{"compound": "a-SiO2 with an OH site density of 4.1 sites/nm²", "system": "MoCl5 adsorbed on a full inhibitor layer of benzoic acid (bound by PhCOOH + OH* → C7H5O2* + H2O; 3.4 per nm²), supercell area of 1.45 nm²", "method": "r²SCAN+rVV10", "remark": "one patch of a glass that a learned potential made; the slab has a lower form", "minimum interatomic distance between Mo of the adsorbed molecule and C of the inhibitor layer [Å]": 3.22, "elevation of the precursor's Mo above the highest non-hydrogen atom of the undisturbed layer [Å]": 0.3, "net Bader charge of the adsorbed molecule [e]": -0.15}